First-principles data

clean Ru(0001) surface, reaction HfCl4 → HfCl3* + Cl* at a full inhibitor layer of 1,3-dimethylimidazol-2-ylidene (bound by IMe → C5H7N2* + ½ H2; 3.8 per nm²), A = 1.57 nm² per cell | r2SCAN+rVV10 (remark: an unconfirmed saddle) | Hf–Cl distance of the forming or breaking bond in the activated complex: 3.48 Å | Hf–Ru distance of the forming or breaking bond in the activated complex: 5.71 Å | Cl–Ru distance of the forming or breaking bond in the activated complex: 2.38 Å